{"formula": "C", "sg": "Fd-3m", "case": "O_C, 1 × 10²⁰ cm⁻³ defects in the +1 charge state, 1 unpaired electron each, excluding scattering by free carriers", "xc": "PBEsol (partly with r2SCAN force constants) + T-matrix and Boltzmann transport", "remark": "the same calculation in r2SCAN missed its lab check on dopants that give free carriers; leaves out scattering by the defect's spin or reorientation; from a small supercell, whose images affect the defect strongly", "κ_lat at 300 K with the defects modeled as pure mass disorder [W/m-K]": 1990, "lattice thermal conductivity at 300 K with defect scattering from force-constant changes only [W/m-K]": 899}
{"formula": "interstitial H near the a-SiO2/a-InGaZnO4 interface (model 2)", "case": "site in a-SiO2 at 2.0 Å from interface no. 2, bound to 1 O in the +1 state and to 1 Ga plus 1 In in the -1 state", "xc": "DFT-r2SCAN", "remark": "one site in one model; one charge is only metastable; its depth differs with its charge; the same calculation in HSE06 missed its lab check", "trap energy E_T − E_V for the +1/-1 transition, with respect to the a-InGaZnO4 valence band [eV]": 2.51}
{"formula": "Cl on O's site in amorphous In-Zn oxide (In:Zn = 1:3)", "xc": "DFT-r2SCAN", "remark": "a learned potential made the glass; not checked against measurements", "site-to-site spread (1σ) in the reaction energy of filling V_O from ½Cl2 (empty q = 0, filled q = +1, E_F at the CBM) [eV]": 0.59, "site-to-site spread (1σ) in the reaction energy of filling V_O from ½Cl2 (empty q = +2, filled q = +1, E_F at the CBM) [eV]": 0.71}
{"formula": "amorphous mixed oxide of indium, gallium and zinc in the atomic proportions 4:2:3", "case": "Zn atom (bonded to 4 O at 1.90 to 2.09 Å), melt-quench model no. 3, without defects", "xc": "r2SCAN with semicore states", "remark": "such values missed their lab check; a learned potential made the glass", "C_Q(⁶⁷Zn) [MHz]": 20.1}
{"formula": "amorphous mixed oxide of indium, gallium and zinc in the atomic proportions 2:1:1", "case": "O atom (bonded to 3 In and 1 Ga; 2.74 Å from the defect) at an O vacancy holding two H (charge 0; as two H on metals; the missing O was bonded to 4 In; nearest metals In at 1.9 Å, In at 2.4 Å, In at 2.6 Å, In at 3.5 Å and In at 3.6 Å)", "xc": "HSE06 on r2SCAN geometries", "remark": "such values missed their lab check; a learned potential made the glass; includes a lasting rearrangement of the glass; the sign means little, as η is near 1", "¹⁷O quadrupolar coupling constant C_Q [MHz]": 2.55}
{"formula": "vacant O site near the interface of orthorhombic-phase Hf0.5Zr0.5O2(100) on amorphous SiO2", "case": "5.8 Å into the amorphous SiO2 from interface 2, at a site bonded to 2 Si, Fermi level at the VBM of orthorhombic Hf0.5Zr0.5O2, against O2 molecules", "xc": "DFT-r2SCAN", "remark": "one site in one model; not checked against measurements", "formation energy (q = +2) [eV]": 4.19, "formation energy (q = +1) [eV]": 4.61, "formation energy (q = 0) [eV]": 4.82}
{"formula": "stepped 4H-SiC(0001) surface with bilayer steps, H-terminated except at the reaction site", "case": "reaction PH3(g) → PH2* + H* (dissociative adsorption) at two neighbouring atoms of a step's edge (bare C and bare C), 2.62 nm² supercell", "xc": "r2SCAN+rVV10", "new P-C bond length in the product [Å]": 1.90, "new H-C bond length in the product [Å]": 1.10}
{"formula": "the reaction Ru(cyclo[C(CH2CH2)CHCHCHCH])(EtCp)* → Ru(EtCp)* + cyclo[C(CH2CH2)CHCHCHCH]* on Ru(10-11)", "xc": "optB88-vdW//rev-vdW-DF2", "remark": "this method puts whole depositions too far uphill", "reaction energy with each species adsorbed separately [eV]": -0.82}
{"formula": "Ag", "sg": "Fm-3m", "case": "extrinsic SF on (111)", "xc": "LDA on r2SCAN geometries", "remark": "not checked against measurements", "planar fault energy [mJ/m²]": 29.7}
{"formula": "Ir(PF3)(a) → Ir(a) + PF3(a) on the IrAl(110) surface terminated by both Al and Ir", "xc": "optB88-vdW//rev-vdW-DF2", "remark": "this method puts whole depositions too far uphill", "reaction energy with each species adsorbed separately [eV]": 0.08}
{"formula": "gaseous tetramethoxysilane (Si(OMe)4)", "case": "O atom (bonded to C and Si; one of 4 alike), isolated gas-phase molecule", "xc": "r2SCAN on r2SCAN+rVV10 geometries", "atoms-in-molecules (AIM) charge on O in the ground state [e]": -1.38, "net Bader charge of the core-ionized oxygen atom, core-hole charge included [e]": -0.76}
{"formula": "LaRuSi", "sg": "P4/nmm", "case": "r2SCAN-relaxed structure", "xc": "PBEsol + Boltzmann transport with a constant relaxation time", "remark": "the same calculation in r2SCAN missed its lab check on Hall coefficients for a constant mean free path; a component's sign depends on the scattering that is assumed", "ordinary low-field Hall coefficient R_H for B ∥ a at 295 K (negative for electrons) [×10⁻¹⁰ m³/C]": -1.05, "low-field ordinary Hall coefficient R_H at 295 K for B ∥ c [×10⁻¹⁰ m³/C]": 2.26, "ordinary Hall coefficient R_0 in the weak-field limit at 295 K, averaged over directions (negative for electron-like carriers) [×10⁻¹⁰ m³/C]": 0.054}
{"formula": "acetic acid adsorbed on bare Si0.5Ge0.5(100), with buckled dimers (p(2×2))", "case": "coverage 0.82 per nm², intact", "xc": "rev-vdW-DF2//r2SCAN+rVV10", "remark": "the same calculation in r2SCAN+rVV10 missed its lab check; one random arrangement of the alloy", "adsorption energy E_ads (negative = exothermic) [eV]": -1.15}
{"formula": "Sr-substituted m-phase HfO2 (P21/c) with a Sr cation fraction of 3.12% and a compensating O-vacancy fraction of 1.56%", "case": "film constrained in plane to the (111) net of the polar phase, biaxially strained by +3%, own lowest-energy orientation, alloy modeled by one Hf31SrO63 SQS", "xc": "DFT-PBEsol", "remark": "not checked against measurements", "average low-frequency dielectric constant at constant strain": 19.5, "static permittivity normal to the film at fixed strain, with its long axis at about 55° to the film's normal, its twofold axis at about 55° to the film's normal and the normal within its obtuse angle": 20.0, "average high-frequency dielectric constant ε_∞": 5.02, "lowest eigenvalue of the clamped static dielectric tensor": 15.9, "intermediate principal value of the clamped static dielectric tensor": 20.5, "largest principal low-frequency dielectric constant, clamped (fixed strain)": 22.0}
{"formula": "InAl7N8", "sg": "Cm", "case": "Ti on Al's site, an ordered alloy, on the 4b site with 4 N neighbours at a mean 1.90 Å", "xc": "DD-RSH-CAM", "d_NN(Ti–N) at q = +1 [Å]": 1.89, "off-center distance of the Ti dopant, charge state +1 [Å]": 0.03, "d_NN(Ti–N) at q = 0 [Å]": 1.98, "off-center distance of the Ti dopant, charge state 0 [Å]": 0.07, "d_NN(Ti–N) at q = -1 [Å]": 2.11, "off-center distance of the Ti dopant, charge state -1 [Å]": 0.13}
{"formula": "GaP", "sg": "P6_3mc", "case": "[0001](10-10) slip, cut between adjacent atomic planes with a spacing of 2.22 Å", "xc": "LDA on r2SCAN geometries", "remark": "not checked against measurements", "unstable SFE with out-of-plane relaxation only [mJ/m²]": 1662}
{"formula": "cubic (B1) Al0.67Sc0.33N with 6.25% Ca on the cation sublattice and 2.08% compensating vacancies on the N sublattice", "case": "cell and ions relaxed to zero stress, single Al29Sc16Ca3N47 SQS cell", "xc": "HSE06 on r2SCAN+rVV10 geometries", "remark": "the same calculation in r2SCAN+rVV10 missed its lab check", "ΔE vs. wurtzite (B4) [meV per formula unit]": 111.6}
{"formula": "gaseous SiI4", "case": "name: silicon tetraiodide", "xc": "binary-encounter-Bethe (BEB) theory on Hartree-Fock orbitals with an ωB97M-V threshold", "remark": "not checked against measurements", "σ_ion (total, electron impact, 10 eV) [Å²]": 0.341, "σ_ion (total, electron impact, 12 eV) [Å²]": 2.50, "σ_ion (total, electron impact, 15 eV) [Å²]": 7.00, "σ_ion (total, electron impact, 20 eV) [Å²]": 13.2, "σ_ion (total, electron impact, 30 eV) [Å²]": 19.8, "σ_ion (total, electron impact, 50 eV) [Å²]": 23.3}
{"formula": "CoH(PF3)3 adsorbed on Si-terminated CoSi2(111)", "xc": "RPBE//rev-vdW-DF2", "remark": "the same calculation in rev-vdW-DF2 missed its lab check", "ΔE_f [Co(s), HF(g), PH3(g), H2(g) reference] [eV]": -4.16}
{"formula": "W", "sg": "Im-3m", "case": "free-standing 0.73 nm thick (111) film, 8 atomic layers", "xc": "DFT-r2SCAN", "remark": "magnetic here, unlike the bulk, perhaps spuriously; functionals differ widely on its moments", "max. site magnetic moment [Bohr magnetons]": 0.20, "minimum atomic magnetic moment m_min (negative when opposite to the largest moment) [Bohr magnetons]": -0.01, "Σμ_i over all atoms in the 8-atom cell [Bohr magnetons]": 0.74}
{"formula": "bare Cu(111)", "case": "reaction Mo(MeCp)(CO)2(NO) → O* + C8H7MoNO2* (Mo(MeCp)(CO)2(NO) = dicarbonyl(methylcyclopentadienyl)(nitrosyl)molybdenum), 0.88 nm² cell", "xc": "r2SCAN+rVV10", "remark": "not checked against measurements", "reaction energy from the separated reactants to the adsorbed products, with the surface annealed [eV]": -2.48}
{"formula": "rubidium–zirconium neutral-atom pair in isolation", "case": "state: lowest found, energy reference: free atoms", "xc": "scalar-relativistic PBE0", "remark": "not checked against measurements", "V(r = 1.3 Å) [eV]": 63.05, "V(r = 1.4 Å) [eV]": 43.25, "V(r = 1.5 Å) [eV]": 29.89, "V(r = 1.6 Å) [eV]": 20.53, "V(r = 1.8 Å) [eV]": 9.508, "V(r = 2 Å) [eV]": 4.268}
{"formula": "amorphous mixed oxide of indium, gallium and zinc in the atomic proportions 3:1:1", "case": "In atom (bonded to 7 O; 3.96 Å from the defect) at an O vacancy holding two H (charge 0; as two H on metals; the missing O was bonded to 2 In and 2 Zn; nearest metals Zn at 1.9 Å, In at 2.2 Å, Zn at 2.5 Å, In at 2.5 Å and Zn at 3.0 Å)", "xc": "DFT-r2SCAN", "remark": "not checked against measurements; a learned potential made the glass; with the core hole its sign may differ", "In 1s XPS binding energy shift (initial-state approximation) referenced to the mean of all In sites in the defect-free film [eV]": 0.25, "initial-state indium 1s core-electron binding energy minus that of the same atom without the defect [eV]": 0.01}
{"formula": "EI fragmentation W(CO)5(N2) + e⁻ → [N2]⁺ + W(CO)5 + 2e⁻ (gas phase)", "xc": "ωB97M-V//ωB97X-D3(BJ)", "remark": "not checked against measurements", "minimum energy thermochemically required for the reaction at 0 K [eV]": 16.91}